First-principles data

With r2SCAN meta-GGA, we obtain for Ca3Zn9Ga2 (Immm) a 450 nm reflectance of 69 %, a 550 nm reflectance of 68 %, a 633 nm reflectance of 68 % and a 650 nm reflectance of 68 %.

Calculations on HfZnGe2 (P4/nmm) with r2SCAN meta-GGA yield a 450 nm reflectance of 51 %, a 550 nm reflectance of 53 %, a 633 nm reflectance of 57 % and a 650 nm reflectance of 57 %.

With r2SCAN meta-GGA, we obtain for Sc6BiAs2Te3 (C2/m) a 450 nm reflectance of 34 %, a 550 nm reflectance of 34 %, a 633 nm reflectance of 33 % and a 650 nm reflectance of 34 %.

Calculations on Pd5PtSb2 (Pbam) with r2SCAN meta-GGA yield a 450 nm reflectance of 60 %, a 550 nm reflectance of 66 %, a 633 nm reflectance of 62 % and a 650 nm reflectance of 61 %.

With r2SCAN meta-GGA, we obtain for Ba2Au4Sn3Ge (P-4m2) a 450 nm reflectance of 47 %, a 550 nm reflectance of 53 %, a 633 nm reflectance of 56 % and a 650 nm reflectance of 56 %.

Calculations on Hf4ZnC2Sb (P-6m2) with r2SCAN meta-GGA yield a 450 nm reflectance of 42 %, a 550 nm reflectance of 53 %, a 633 nm reflectance of 63 % and a 650 nm reflectance of 62 %.

With r2SCAN meta-GGA, we obtain for Ac3Pt4Si2 (C2/m) a 450 nm reflectance of 42 %, a 550 nm reflectance of 52 %, a 633 nm reflectance of 58 % and a 650 nm reflectance of 59 %.

Calculations on Cu2In (Fd-3m) with r2SCAN meta-GGA yield a 450 nm reflectance of 71 %, a 550 nm reflectance of 69 %, a 633 nm reflectance of 73 % and a 650 nm reflectance of 75 %.

With r2SCAN meta-GGA, we obtain for CrMnCo2 (P4/mmm) a 450 nm reflectance of 63 %, a 550 nm reflectance of 63 %, a 633 nm reflectance of 60 % and a 650 nm reflectance of 60 %.

With r2SCAN meta-GGA, we obtain for Zr5SbAs2 (I4/mcm) a 450 nm reflectance of 43 %, a 550 nm reflectance of 46 %, a 633 nm reflectance of 53 % and a 650 nm reflectance of 54 %.

With r2SCAN meta-GGA, we obtain for Ca2Pd3Sn2 (C2/m) a 450 nm reflectance of 50 %, a 550 nm reflectance of 49 %, a 633 nm reflectance of 56 % and a 650 nm reflectance of 57 %.

Calculations on BaNiSi (Cmce) with r2SCAN meta-GGA yield a 450 nm reflectance of 36 %, a 550 nm reflectance of 46 %, a 633 nm reflectance of 48 % and a 650 nm reflectance of 48 %.